We ran r2SCAN+rVV10 on AlInN2(010) [wurtzite (10-10)] on a cubic BN(100) substrate and found that its ideal work of separation (W_sep) is 2.50 J m-2, its minimum interfacial distance is 1.47 Å and its interface dipole potential is -1.42 eV.
We ran r2SCAN+rVV10 on MgNi2O3 in Immm and found that its theoretical smallest direct band-gap energy Eg,dir is 2.73 eV.